Calculated properties

| Crystal | Space group | Functional | Result |
|---|---|---|---|
| TiNbO4 | I41md | r2SCAN+U | magnetic moment 0.00 μB per atom |
| trigonal Zn(OH)$_2$·H$_2$O | P31c, trigonal | r2SCAN | bulk modulus 27 GPa |
| tetragonal Al1 In1 Mg1 S4 | I-4, tetragonal | r2SCAN | formation energy -1.19 eV per atom |
| rhombohedral Pt2 Si1 Sr1 | R-3m, rhombohedral | r2SCAN | density 9.89 g/cm³; energy above competing phases 144 meV/atom; cohesive energy 5.36 eV/atom; states at Fermi level 0.42 per eV per atom |